Formula & Space group & Functional & Remark & Calculated band gap [eV] \\
\hline
BaBiPtO6 & P312 & HSE06 & - & 0.7 \\
Ni6AgS8 & R-3 & HSE06 & - & 0.2 \\
NpErSr2N4 & P2/m & HSE06 & 4f levels left out & 1.6 \\
CdCuAgGeSe4 & I-4 & GW (G₀W₀@HSE06) & - & 1.1 \\